Simulation summary

Compound & Symmetry & Case & Method & Remark & Result \\
\hline
As$_5$In$_7$P$_2$ & R3m & neutral arsenic-site vacancy (site 2 of 5), calculated in a cell of 42 atoms & r2SCAN+D3(BJ) & - & largest spin moment on one atom 0.067 μB \\
GaIn$_3$S$_4$ & Cm & 2D form, thickness of 2 layers & LDA & doubtful & electron affinity 4.74 eV \\
CdO & P42/mnm & (100) surface, 9.2 Å film & PBEsol & - & electron affinity 5.28 eV \\
Cd$_2$HgSe$_4$Zn & P1 & aluminum incorporated on the mercury sublattice, 1 of 4 replaced & PBE & - & substitution energy -0.81 eV \\
Bi$_4$Sb$_2$Te$_9$ & C2/m & 2D form, 1L nanosheet & PBEsol+D3(BJ) & - & ionization energy 5.02 eV \\
monoclinic hafnium dioxide(010) & P2$_1$/c & slab thickness = 10.3 Å & TPSS & doubtful: it includes the strain energy of another functional's geometry & surface energy 2.66 J/m² \\
C$_2$PbSi & R3m & antimony incorporated on the lead sublattice, -1% biaxial strain in the (0001) plane (indexed on the ordered cell), 1 in 7 & PW91 & - & calculated widest gap near the Fermi level 0.564 eV; calculated gap between filled and empty levels 0.000 eV \\
HfO$_4$Sn(010) & Cmmm & slab thickness = 6.8 Å & PBE & doubtful: it includes the strain energy of another functional's geometry & surface energy 0.93 J/m² \\